Q: What does HSE06+D3 give for CuGa3As2Te2 (space group No. 115)?
A: The net spin moment is 0.0 Bohr magnetons per atom.

Task: estimate the DFT (r2SCAN) result for lutetium arsenate (space group No. 141).
Answer: net spin moment 0.0 Bohr magnetons per atom

Task: estimate the r2SCAN+rVV10 result for Ba3Al2N4 (space group No. 52).
Answer: net spin moment 0.0 Bohr magnetons per atom

Q: What does DFT (r2SCAN) give for Sc5Ga2Sb (space group No. 140)?
A: The net spin moment is 0.3 Bohr magnetons per atom.

Task: estimate the DFT (r2SCAN) result for Bi3NbO7 (space group C2221).
Answer: net spin moment 0.0 Bohr magnetons per atom

Q: What does DFT (r2SCAN) give for Hf6Fe16Si7 (space group No. 225)?
A: The net spin moment is 0.0 Bohr magnetons per atom.

Q: What does DFT (r2SCAN) give for ErCo3Ni2 (space group No. 191) (remark: 4f moments left out)?
A: The net spin moment is 1.0 Bohr magnetons per atom.

Task: estimate the r2SCAN+rVV10 result for Hg(SH)Br (space group No. 186).
Answer: net spin moment 0.0 Bohr magnetons per atom

Q: What does r2SCAN+rVV10 give for Ca3MgSe4 (space group No. 65)?
A: The net spin moment is 0.0 Bohr magnetons per atom.

Q: What does r2SCAN+rVV10 give for B1 rubidium bromide?
A: The net spin moment is 0.0 Bohr magnetons per atom.

Q: What does r2SCANh give for Hg4TeS3 (space group No. 31)?
A: The net spin moment is 0.0 Bohr magnetons per atom.

Task: estimate the r2SCAN+D4 result for Sb2AsSe2 (space group R-3m).
Answer: net spin moment 0.0 Bohr magnetons per atom

Q: What does DFT (r2SCAN) give for YMg16Al12 (space group I-43m)?
A: The net spin moment is 0.0 Bohr magnetons per atom.

Q: What does DFT (r2SCAN) give for ZnGa2SiP4 (space group No. 121)?
A: The net spin moment is 0.0 Bohr magnetons per atom.

Task: estimate the DFT (r2SCAN) result for Mn3Pd7 (space group No. 12).
Answer: net spin moment 0.0 Bohr magnetons per atom

Task: estimate the r2SCANh result for sperrylite (platinum diarsenide).
Answer: net spin moment 0.0 Bohr magnetons per atom

Q: What does DFT (r2SCAN) give for Tl16Hg7WTe16 (space group No. 1)?
A: The net spin moment is 0.0 Bohr magnetons per atom.

Q: What does DFT (r2SCAN) give for Ca12Ti11Sn(BO3)24 (space group No. 2)?
A: The net spin moment is 0.0 Bohr magnetons per atom.

Q: What does DFT (r2SCAN) give for Ca2Ir3O8 (space group No. 12)?
A: The net spin moment is 0.0 Bohr magnetons per atom.

Q: What does r2SCANh give for Zn12ZrSi5O24 (space group No. 1)?
A: The net spin moment is 0.0 Bohr magnetons per atom.

Task: estimate the r2SCAN+rVV10 result for chromium disulfide (space group No. 164).
Answer: net spin moment 0.7 Bohr magnetons per atom

Task: estimate the DFT (r2SCAN) result for Sc5O7 (space group No. 12).
Answer: net spin moment 0.0 Bohr magnetons per atom

Q: What does HSE06+D3 give for YW7S16 (space group No. 160) (remark: the magnetic order is undecided)?
A: The net spin moment is 0.0 Bohr magnetons per atom.

Task: estimate the DFT (r2SCAN) result for CdZn4S5 (space group No. 160).
Answer: net spin moment 0.0 Bohr magnetons per atom

Q: What does r2SCAN+rVV10 give for YAgS2 (space group No. 160)?
A: The net spin moment is 0.0 Bohr magnetons per atom.

Task: estimate the DFT (r2SCAN) result for GaSe2 (space group No. 2).
Answer: net spin moment 0.0 Bohr magnetons per atom

Task: estimate the DFT (r2SCAN) result for Mg3UN4 (space group No. 13).
Answer: net spin moment 0.0 Bohr magnetons per atom

Task: estimate the hybrid DFT (HSE06) result for Ga4V2O9 (space group C2/m).
Answer: net spin moment 0.0 Bohr magnetons per atom

Task: estimate the DFT (r2SCAN) result for Pd5InSe (space group No. 123).
Answer: net spin moment 0.0 Bohr magnetons per atom

Q: What does DFT (r2SCAN) give for Ti3Pd4 (space group No. 63) (remark: the magnetic order is undecided)?
A: The net spin moment is 0.0 Bohr magnetons per atom.

Task: estimate the r2SCAN+rVV10 result for Cu16Hg7RuSi8Te24S8 (space group Cm).
Answer: net spin moment 0.0 Bohr magnetons per atom

Q: What does DFT (r2SCAN) give for YSc15In32O72 (space group No. 143)?
A: The net spin moment is 0.0 Bohr magnetons per atom.